Simulation summary

Task: estimate the HSE06 result for Cd3HgSTe3 (Pm) (at 1.5 GPa).
Answer: longest distance from S to its first shell of neighbours 2.604 Å and change in volume -3.193 %

Task: estimate the r2SCAN result for Hg3ZnS2Te2 (Pmm2).
Answer: longest distance from S to its first shell of neighbours 2.598 Å

Q: What does HSE06 give for Cd3ZnTe3S (Pmm2) ([001] axis strained uniaxially by +1%)?
A: The longest distance from S to its first shell of neighbours is 2.574 Å and the mean transverse strain is -0.383 %.

Task: estimate the r2SCAN result for ZnGa2SeSTe2 (P1) (-1% biaxial strain parallel to (100)).
Answer: longest distance from S to its first shell of neighbours 2.360 Å and strain normal to the (100) plane 0.788 %

Task: estimate the r2SCAN result for Cu2Sc2STe3 (C2) (+1.5% biaxial strain parallel to (100)).
Answer: longest distance from S to its first shell of neighbours 2.439 Å and strain normal to the (100) plane -1.157 %

Q: What does r2SCAN give for PbSnSSe (P2/m) (+1.6% biaxial strain parallel to (010))?
A: The longest distance from S to its first shell of neighbours is 3.081 Å and the strain normal to the (010) plane is -1.173 %.

Task: estimate the r2SCAN+D3(BJ) result for Ta6Te3S (Amm2) ([010] axis strained uniaxially by -1%).
Answer: longest distance from S to its first shell of neighbours 2.600 Å and mean transverse strain 0.334 %

Q: What does HSE06+D3 give for Se5S3 (P1) (at 6 GPa)?
A: The longest distance from S to its first shell of neighbours is 2.269 Å and the change in volume is -27.10 %.

Q: What does r2SCAN give for chalcostibite CuSbS2 (Pnma) (-2.4% biaxial strain in the (100) plane)?
A: The longest distance from S to its first shell of neighbours is 2.454 Å and the strain normal to the (100) plane is 1.196 %.

Q: What does r2SCAN give for SrCa2SSe2 (Immm) (-3.6% biaxial strain parallel to (001))?
A: The longest distance from S to its first shell of neighbours is 2.914 Å and the strain normal to the (001) plane is 2.361 %.

Q: What does r2SCAN give for InS (Pnnm) (-3% biaxial strain parallel to (010))?
A: The longest distance from S to its first shell of neighbours is 2.549 Å and the strain normal to the (010) plane is 1.186 %.

Q: What does r2SCAN give for monoclinic Cu2SiS3 (Cc) ([001] axis strained uniaxially by +1.2%)?
A: The longest distance from S to its first shell of neighbours is 2.326 Å and the mean transverse strain is -0.348 %.

Q: What does HSE06+D3 give for SO2 (P1) (at 1 GPa)?
A: The longest distance from S to its first shell of neighbours is 1.428 Å and the change in volume is -11.85 %.

Q: What does HSE06 give for CsPSSe2 (Immm) ([100] axis strained uniaxially by +1.6%)?
A: The longest distance from S to its first shell of neighbours is 2.140 Å and the mean transverse strain is -0.212 %.

Task: estimate the r2SCAN+D3(BJ) result for SnPtS2TeSe (C2/m) ([010] axis strained uniaxially by -2.4%).
Answer: longest distance from S to its first shell of neighbours 2.600 Å and mean transverse strain 1.055 %

Q: What does r2SCAN give for CoAsS (Pmn2_1)?
A: The longest distance from S to its first shell of neighbours is 2.326 Å.

Task: estimate the PBEsol result for Ba2Cu3S5 (Cmmm) (+3% biaxial strain parallel to (001)).
Answer: longest distance from S to its first shell of neighbours 2.503 Å and strain normal to the (001) plane -1.830 %

Q: What does r2SCAN give for In2S3 (C2/m) (+3% biaxial strain parallel to (001))?
A: The longest distance from S to its first shell of neighbours is 2.880 Å and the strain normal to the (001) plane is -1.521 %.

Task: estimate the r2SCAN result for Sr2Ga2Al2TeS7 (Cm) (remark: doubtful: two programs disagree under PBEsol).
Answer: longest distance from S to its first shell of neighbours 2.302 Å

Task: estimate the r2SCAN result for Mg3SSe2 (Immm).
Answer: longest distance from S to its first shell of neighbours 2.690 Å

Q: What does HSE06 give for Ag6AsPS8 (Pm) ([100] axis strained uniaxially by -2.4%)?
A: The longest distance from S to its first shell of neighbours is 2.598 Å and the mean transverse strain is 0.775 %.

Q: What does r2SCAN give for Cu3TaS2Te2 (Cmm2) (at 6 GPa)?
A: The longest distance from S to its first shell of neighbours is 2.310 Å and the change in volume is -11.16 %.

Task: estimate the r2SCAN result for emplectite (CuBiS2) (at 1.5 GPa).
Answer: longest distance from S to its first shell of neighbours 2.562 Å and change in volume -2.485 %

Task: estimate the r2SCAN result for Mg6SO3Se2 (P1).
Answer: longest distance from S to its first shell of neighbours 2.432 Å